compound; symmetry; theory; remark; result
TiTa2GeC2; P63/mmc; r2SCAN; -; "modulus of rigidity 108 GPa; E 280 GPa"
Mo(110)/BeO(10−10); -; r²SCAN+rVV10; this method failed a lab check: a work of adhesion's change between two substrates; "separation work 1.13 J/m²; work of adhesion (capped at twice the metal surface energy) 1.13 J/m²; contact angle θ 132 deg"